With r²SCAN, we obtain for Ba2Cu2LaO9Ta (110) (P4/mmm, tetragonal) a surface energy per unit area of 1.21 J/m².
With r²SCAN, we obtain for ordered TiGe1.5Si0.5 (112) (Pmma, orthorhombic) a surface energy per unit area of 1.33 J/m².